Calculated properties

With r2SCAN+rVV10, we obtain for the (001) surface of rutile (P42/mnm) GeO2 (Δμ_w = -1.5 eV relative to an isolated H2O molecule at 0 K, most stable of the terminations sampled) (remark: this method missed its lab check) a γ_surf of 1.90 J m⁻². Calculations on the (10-10) surface of α (corundum, R-3c) Ga2O3 (bare, lowest termination found) with r2SCAN+rVV10 (remark: not checked against measurements) yield a γ_surf of 2.03 J m⁻². With r2SCAN+rVV10, we obtain for the (100) surface of body-centred tetragonal (P42/mnm) AlN (Δμ_w = -1.5 eV relative to an isolated H2O molecule at 0 K, most stable of the terminations sampled) (remark: this method missed its lab check) a γ_surf of 0.34 J m⁻².